non-crystalline In–Ga–Zn oxide with [In]:[Ga]:[Zn] = 5:1:6, O atom (of a hydroxyl; neighbours In at 2.15 Å (which has 5 O), In at 2.20 Å (6 O), Zn at 2.27 Å (5 O); H at 0.973 Å; 0.97 Å from the defect) at interstitial H (charge +1; as a hydroxyl; nearest metals Zn at 2.3 Å, In at 2.4 Å, In at 2.5 Å, Zn at 2.6 Å and In at 3.0 Å) by r2SCAN with a full core hole (remark: such values missed their lab check; a learned potential made the glass) -> O K-edge XAS onset shift vs. the same atom in the defect-free structure 2.12 eV, O K-edge NEXAFS centroid shift referenced to the same atom without the defect 0.83 eV
amorphous InGaZnO4, O atom (neighbours Ga at 1.80 Å (which has 4 O), Ga at 1.92 Å (5 O), In at 2.05 Å (6 O); 3.41 Å from the defect) at an O vacancy (charge +2; the missing O was bonded to 2 Ga and 1 Zn; nearest metals Ga at 2.3 Å, Zn at 2.6 Å, Ga at 3.0 Å, Ga at 3.4 Å and Zn at 3.4 Å) by LAK with a full core hole on r2SCAN geometries (remark: such values missed their lab check; a learned potential made the glass) -> O K-edge XAS onset shift vs. the same atom in the defect-free structure -0.16 eV, O K-edge NEXAFS centroid shift referenced to the same atom without the defect 0.02 eV
indium zinc oxide (amorphous, 1 In per 1 Zn), O atom (neighbours Zn at 1.93 Å (which has 4 O), Zn at 1.97 Å (3 O), In at 2.18 Å (5 O), In at 2.34 Å (5 O); 2.77 Å from the defect) at an O vacancy (charge 0; the missing O was bonded to 2 In and 1 Zn; nearest metals Zn at 1.7 Å, In at 1.7 Å, In at 2.1 Å, In at 3.2 Å and In at 3.4 Å) by r2SCAN with a full core hole (remark: such values missed their lab check; a learned potential made the glass) -> O K-edge XAS onset shift vs. the same atom in the defect-free structure -0.22 eV, O K-edge NEXAFS centroid shift referenced to the same atom without the defect -0.06 eV
indium gallium oxide (amorphous, 3 In per 1 Ga), O atom (of a hydroxyl; neighbours In at 2.12 Å (which has 5 O), In at 2.28 Å (6 O), In at 2.30 Å (6 O); H at 0.987 Å; 0.99 Å from the defect) at interstitial H (charge +1; as a hydroxyl; nearest metals In at 2.4 Å, Ga at 2.7 Å, In at 2.7 Å, In at 2.8 Å and In at 2.9 Å) by r2SCAN with half a core hole (remark: such values missed their lab check; a learned potential made the glass) -> O K-edge XAS onset shift vs. the same atom in the defect-free structure 2.40 eV, O K-edge NEXAFS centroid shift referenced to the same atom without the defect 1.36 eV
indium zinc oxide (amorphous, 1 In per 3 Zn), O atom (neighbours Zn at 1.85 Å (which has 4 O), Zn at 1.86 Å (4 O), In at 2.02 Å (6 O); 3.45 Å from the defect) at an O vacancy (charge +2; the missing O was bonded to 4 Zn; nearest metals Zn at 2.4 Å, Zn at 2.5 Å, Zn at 2.6 Å, Zn at 2.6 Å and Zn at 3.3 Å) by r2SCAN with a full core hole (remark: such values missed their lab check; a learned potential made the glass; includes a lasting rearrangement of the glass) -> O K-edge XAS onset shift vs. the same atom in the defect-free structure -0.58 eV, O K-edge NEXAFS centroid shift referenced to the same atom without the defect 0.10 eV
non-crystalline In–Ga–Zn oxide with [In]:[Ga]:[Zn] = 1:1:4, O atom (neighbours In at 2.05 Å (which has 4 O), In at 2.25 Å (6 O), In at 2.27 Å (6 O), Zn at 2.28 Å (4 O); 1.96 Å from the defect) at an O vacancy (charge +2; the missing O was bonded to 1 In and 3 Zn; nearest metals Zn at 1.9 Å, Zn at 2.1 Å, In at 2.2 Å, Zn at 2.5 Å and Zn at 3.6 Å) by r2SCAN with half a core hole (remark: such values missed their lab check; a learned potential made the glass) -> O K-edge XAS onset shift vs. the same atom in the defect-free structure -1.13 eV, O K-edge NEXAFS centroid shift referenced to the same atom without the defect -1.05 eV
non-crystalline In–Ga–Zn oxide with [In]:[Ga]:[Zn] = 2:1:2, O atom (neighbours Zn at 1.92 Å (which has 4 O), Zn at 1.94 Å (4 O), In at 2.01 Å (4 O); 3.12 Å from the defect) at an O vacancy (charge +2; the missing O was bonded to 3 In; nearest metals In at 2.5 Å, In at 2.5 Å, In at 2.5 Å, In at 3.3 Å and Zn at 3.4 Å) by r2SCAN with half a core hole (remark: such values missed their lab check; a learned potential made the glass; includes a lasting rearrangement of the glass) -> O K-edge XAS onset shift vs. the same atom in the defect-free structure -1.09 eV, O K-edge NEXAFS centroid shift referenced to the same atom without the defect -0.09 eV
non-crystalline In–Ga–Zn oxide with [In]:[Ga]:[Zn] = 5:1:3, O atom (neighbours In at 2.04 Å (which has 5 O), In at 2.04 Å (5 O), In at 2.13 Å (6 O); 2.35 Å from the defect) at an O vacancy (charge +2; the missing O was bonded to 3 In and 1 Zn; nearest metals In at 2.3 Å, In at 2.7 Å, Zn at 2.7 Å, In at 2.8 Å and In at 3.4 Å) by r2SCAN with half a core hole (remark: such values missed their lab check; a learned potential made the glass; includes a lasting rearrangement of the glass) -> O K-edge XAS onset shift vs. the same atom in the defect-free structure -0.38 eV, O K-edge NEXAFS centroid shift referenced to the same atom without the defect 0.25 eV
amorphous In-Ga-Zn oxide (In:Ga:Zn = 1:1:2), O atom (neighbours Ga at 1.84 Å (which has 4 O), Zn at 2.01 Å (3 O), Zn at 2.10 Å (4 O), In at 2.21 Å (6 O); 3.74 Å from the defect) at an O vacancy (charge +2; the missing O was bonded to 3 In and 1 Zn; nearest metals In at 2.1 Å, In at 2.2 Å, Zn at 2.4 Å, In at 2.8 Å and Zn at 3.5 Å) by r2SCAN with half a core hole (remark: such values missed their lab check; a learned potential made the glass; includes a lasting rearrangement of the glass) -> O K-edge XAS onset shift vs. the same atom in the defect-free structure -0.24 eV, O K-edge NEXAFS centroid shift referenced to the same atom without the defect 0.22 eV
non-crystalline In–Ga–Zn oxide with [In]:[Ga]:[Zn] = 4:2:3, O atom (of a hydroxyl; neighbours Zn at 2.02 Å (which has 4 O), Zn at 2.05 Å (4 O), In at 2.30 Å (6 O); H at 0.993 Å; 0.99 Å from the defect) at interstitial H (charge +1; as a hydroxyl; nearest metals Zn at 2.3 Å, Zn at 2.4 Å, In at 2.7 Å, In at 2.8 Å and Ga at 2.9 Å) by r2SCAN with half a core hole (remark: such values missed their lab check; a learned potential made the glass; the structure isn't a minimum in HSE06; includes a lasting rearrangement of the glass) -> O K-edge XAS onset shift vs. the same atom in the defect-free structure 1.81 eV, O K-edge NEXAFS centroid shift referenced to the same atom without the defect 1.50 eV
non-crystalline In–Ga–Zn oxide with [In]:[Ga]:[Zn] = 1:2:1, O atom (neighbours Ga at 1.84 Å (which has 4 O), Ga at 1.92 Å (4 O), Zn at 2.03 Å (4 O); 2.14 Å from the defect) at an O vacancy (charge 0; the missing O was bonded to 1 In, 2 Ga and 1 Zn; nearest metals Ga at 1.6 Å, In at 1.7 Å, Ga at 2.1 Å, Zn at 2.5 Å and Zn at 3.6 Å) by r2SCAN with half a core hole (remark: such values missed their lab check; a learned potential made the glass) -> O K-edge XAS onset shift vs. the same atom in the defect-free structure -0.21 eV, O K-edge NEXAFS centroid shift referenced to the same atom without the defect -0.33 eV
indium gallium oxide (amorphous, 1 In per 1 Ga), O atom (neighbours In at 2.19 Å (which has 4 O), In at 2.20 Å (5 O), In at 2.21 Å (6 O), In at 2.24 Å (5 O); 2.76 Å from the defect) at an O vacancy (charge 0; the missing O was bonded to 2 In and 1 Ga; nearest metals Ga at 1.7 Å, In at 1.9 Å, In at 2.0 Å, Ga at 3.7 Å and In at 3.7 Å) by r2SCAN with a full core hole (remark: such values missed their lab check; a learned potential made the glass; the structure isn't a minimum in HSE06) -> O K-edge XAS onset shift vs. the same atom in the defect-free structure -0.44 eV, O K-edge NEXAFS centroid shift referenced to the same atom without the defect -0.06 eV
In₂O₃ in the amorphous phase, O atom (neighbours In at 2.10 Å (which has 5 O), In at 2.21 Å (6 O), In at 2.21 Å (6 O); 2.48 Å from the defect) at an O vacancy (charge +2; the missing O was bonded to 3 In; nearest metals In at 2.5 Å, In at 2.7 Å, In at 2.8 Å, In at 2.9 Å and In at 3.6 Å) by r2SCAN with a full core hole (remark: such values missed their lab check; a learned potential made the glass) -> O K-edge XAS onset shift vs. the same atom in the defect-free structure -0.45 eV, O K-edge NEXAFS centroid shift referenced to the same atom without the defect -0.21 eV
non-crystalline In–Ga–Zn oxide with [In]:[Ga]:[Zn] = 1:3:6, O atom (of a hydroxyl; neighbours Zn at 2.00 Å (which has 4 O), Zn at 2.12 Å (5 O), Zn at 2.19 Å (5 O); H at 0.990 Å; 0.99 Å from the defect) at interstitial H (charge +1; as a hydroxyl; nearest metals Zn at 2.4 Å, Zn at 2.5 Å, Zn at 2.6 Å, Zn at 2.8 Å and Zn at 2.9 Å) by r2SCAN with half a core hole (remark: such values missed their lab check; a learned potential made the glass; includes a lasting rearrangement of the glass) -> O K-edge XAS onset shift vs. the same atom in the defect-free structure 1.42 eV, O K-edge NEXAFS centroid shift referenced to the same atom without the defect 0.88 eV
non-crystalline In–Ga–Zn oxide with [In]:[Ga]:[Zn] = 3:1:2, O atom (neighbours In at 2.05 Å (which has 5 O), In at 2.08 Å (5 O), In at 2.20 Å (6 O); 2.98 Å from the defect) at an O vacancy (charge +2; the missing O was bonded to 1 In, 1 Ga and 2 Zn; nearest metals Zn at 2.0 Å, Zn at 2.3 Å, In at 2.6 Å, Ga at 2.6 Å and In at 3.3 Å) by r2SCAN with a full core hole (remark: such values missed their lab check; a learned potential made the glass) -> O K-edge XAS onset shift vs. the same atom in the defect-free structure -0.40 eV, O K-edge NEXAFS centroid shift referenced to the same atom without the defect 0.05 eV
non-crystalline In–Ga–Zn oxide with [In]:[Ga]:[Zn] = 2:1:1, O atom (neighbours In at 2.06 Å (which has 5 O), In at 2.13 Å (6 O), In at 2.15 Å (5 O); 2.97 Å from the defect) at an O vacancy (charge +2; the missing O was bonded to 1 In and 2 Ga; nearest metals In at 2.1 Å, Ga at 2.6 Å, Ga at 2.7 Å, Zn at 3.2 Å and In at 3.3 Å) by LAK with a full core hole on r2SCAN geometries (remark: such values missed their lab check; a learned potential made the glass) -> O K-edge XAS onset shift vs. the same atom in the defect-free structure -0.42 eV, O K-edge NEXAFS centroid shift referenced to the same atom without the defect -0.10 eV